DFT results

Formula; Symmetry; Case; Theory; Remark; Result
cubic yttria; -; Cl(O), charge 0, spin 1/2, about C1 symmetry, nucleus: Y with 6 O at 2.23 to 2.37 Å, 3.54 Å from the atom with the most spin; r2SCAN on HSE06 geometries; "hardly checked against measurements for such a metal; the orbital term is left out, and may be large; the isotropic part lacks core polarization"; "isotropic ⁸⁹Y hyperfine coupling a -22.4 MHz; axial ⁸⁹Y hyperfine coupling b (A∥ = a + 2b) -3.36 MHz"
zinc-blende GaAs; F-43m; Ga on As's site next to a vacancy of As, net spin 1 μB at charge 0 and 0 μB at charge -1, in a metastable form at charge -1; DD-r2SCAN; -; "transition level above valence band (0/-1) 0.57 eV; transition level below conduction band (0/-1) 0.78 eV"
monoclinic zirconium dioxide; P21/c, No. 14; F(O)-Nb(Zr) pair, charge 0, spin 1, on the O site with 3 Zr at a mean 2.09 Å, about C1 symmetry, nucleus: O with 2 Zr at 2.04 to 2.07 Å and 1 Nb at 2.13 Å, 2.13 Å from the atom with the most spin; PBEsol on HSE06 geometries; -; "isotropic ¹⁷O hyperfine coupling a 1.48 MHz; axial ¹⁷O hyperfine coupling b (A∥ = a + 2b) -0.87 MHz; quadrupole coupling eQVzz/h of ¹⁷O 0.61 MHz; net spin on the atom (in its Voronoi cell) 0.034 electrons"
OOH on PF3-precovered Ru(0001) (2.9 PF3/nm²); -; slab area 1.02 × 10⁻¹⁴ cm² per cell; RPBE//rev-vdW-DF2; "the same calculation in rev-vdW-DF2 missed its lab check on clean surfaces; an adsorbed state may be short-lived; a bond is so stretched that an adsorbate may be little more than its pieces; includes a transfer of charge that depends on the cell, and is probably overstated"; change in adsorption energy from the clean surface (positive if weaker) 0.09 eV
amorphous In-Zn oxide (In:Zn = 1:3); -; O atom (neighbours Zn at 1.93 Å (which has 4 O), Zn at 1.97 Å (4 O), In at 2.15 Å (5 O), In at 2.24 Å (6 O)), defect-free, quenched sample 6; r2SCAN ΔSCF; "not checked against measurements; a learned potential made the glass"; core-level O 1s binding-energy shift (relative to its element's mean in the defect-free film) 0.59 eV
AlF3; -; recoiling Al atom, α-AlF3 structure, bonded to 6 F, 176-atom cell at 0 K, kicked about 3° off [0001], 52° from pointing at a bonded neighbour, on a line that passes 1.4 Å from the F atom 1.1 Å ahead, one trajectory after a recoil of 9.09 eV; PBEsol on r2SCAN geometries; not checked against measurements; energy stored in the relaxed damage 5.07 eV
diffusive transport of carbon along the Σ5[001](210) symmetric tilt GB in molybdenum (bcc); -; -; r2SCAN meta-GGA; this method missed its lab check; "activation energy including any defect formation (along [001]) 1.48 eV; activation energy including any defect formation (along [1-20]) 1.92 eV; activation energy in the easiest direction minus the bulk's 0.16 eV; activation energy in the easiest direction minus the bulk's, plus the segregation energy -2.15 eV"
Bi_5/1T-SnS2 (monolayer); -; lowest-energy structure found, unreacted with the surface; DFT (PBEsol); "the same calculation in r2SCAN+rVV10 missed its lab check; the intact adatom is only metastable"; "binding energy per atom against isolated adatoms (positive if bound) 1.13 eV; energy to detach one atom as an isolated adatom 1.33 eV"
Al2La; Fd-3m, No. 227; La randomly substituted for Al, concentration 9% on the aluminum sublattice, 5.9 per 100 sites overall; DFT (PBEsol); from only two cells; "density 5.09 g/cm³; volume change from the perfect crystal with as many sites (uncertain by 0.5 points or more) 5.9 %"
an N vacancy near the interface of HfO2 on GaN(0001); -; 4.1 Å into the GaN from interface 1, the Ga face, (0001), of GaN against HfO2, at a site bonded to 4 Ga; TASK; "one site in one model; the same calculation in HSE06 missed its lab check"; "effective correlation energy U (charge +2) -0.23 eV; effective correlation energy U (charge +1) 2.66 eV; effective correlation energy U (charge 0) -0.02 eV"
Al2O3/cation-terminated In0.5Ga0.5As(001); -; "Al atom (bonded to 5 O at 1.83 to 1.95 Å and 1 F at 2.10 Å; bonded to the added F; 2.3 Å into the amorphous Al2O3 from the interface) at a Ga dangling bond (backed by two As and one O) with added F (charge 0; at the interface) in a stack"; r2SCAN ΔSCF on HSE06 geometries; "atoms' shifts narrowly missed their lab check; one small model of the interface; the alloy is an ordered stand-in; the frozen core made Al's shifts 12% off in test molecules"; core-level Al 2p binding-energy shift (relative to the same atom without the defect) 0.03 eV
Ir(acac)3* -> Ir(CH3C(O)CC(CH3)O)(acac)2* + H* on Ir(211), O precoverage 5.5 per nm²; -; 1.82 nm² cell, acac: acetylacetonate; rev-vdW-DF2; "the layer rearranges into a higher form than its reference, and a lower one may exist; the search may have missed a lower arrangement of the layer"; "C-H distance in the transition state (breaking bond) 1.72 Å; magnitude of the transition state's imaginary frequency (rigid slab) 553 cm-1; net Bader charge on the adsorbate in the transition state 0.22 e; zero-point correction to the forward barrier -0.21 eV"
H transfer from adsorbed CH3NH2 to the Mo/Si-terminated tetragonal MoSi2(110) surface to give CH3NH* and H*; -; -; optB88-vdW//rev-vdW-DF2; the same calculation in rev-vdW-DF2 missed its lab check; "activation barrier from the adsorbed reactant 1.47 eV; energy of the transition state relative to the gas-phase reactant 0.09 eV"
nickel monoaluminide (NiAl); Pm-3m, No. 221; vacancy-mediated migration of Si, from substitutional Si on the Ni sublattice plus an Ni vacancy, the most stable pair having Si on an Al site; r2SCAN meta-GGA; "not checked against measurements; the host rearranges differently round the pair and the lone vacancy"; solute-vacancy binding energy (positive if they attract) 0.21 eV
gallium zinc oxide (amorphous, 2 Ga per 1 Zn); -; "O atom (bonded to 1 Ga and 2 Zn; 3.01 Å from the defect) at an O vacancy with one H 4.1 Å away (charge -1; as H on metal; the missing O was bonded to 2 Ga and 1 Zn; the metals nearest to the vacant site are Zn at 1.3 Å, Ga at 1.4 Å, Ga at 2.5 Å, Ga at 3.3 Å and Ga at 3.7 Å)"; r2SCAN meta-GGA; "not checked against measurements; a learned potential made the glass; metals trap two of the electrons; includes a lasting rearrangement of the glass; without the cell's charged background, about 0.2 eV higher per unit of positive charge; with the core hole its sign may differ"; "initial-state O 1s binding-energy shift (relative to its element's mean in the defect-free film) -0.80 eV; initial-state O 1s binding-energy shift (relative to the same atom without the defect) 0.08 eV"
gallium zinc oxide (amorphous, 1 Ga per 2 Zn); -; "Zn atom (bonded to 4 O; 3.08 Å from the defect) at interstitial H (charge -1; as H on metal; nearest metals Zn at 1.7 Å, Ga at 1.7 Å, Ga at 2.7 Å, Zn at 2.8 Å and Zn at 3.1 Å)"; r2SCAN meta-GGA; "not checked against measurements; a learned potential made the glass; usually not the lowest form at this charge; without the cell's charged background, about 0.2 eV higher per unit of positive charge; with the core hole its sign may differ"; "initial-state Zn 1s binding-energy shift (relative to its element's mean in the defect-free film) 0.00 eV; initial-state Zn 1s binding-energy shift (relative to the same atom without the defect) 0.11 eV"